Simulation summary

ordered CsSn₀.₅Ge₀.₅Br₀.₅Cl₂.₅ (Pmmm) was studied in WC (remark: doubtful: it includes the strain energy of another functional's geometry), where its mixing enthalpy with respect to P4/mmm Cs₂SnGeBr₆ and P4/mmm Cs₂SnGeCl₆ equals -3.469 meV/atom.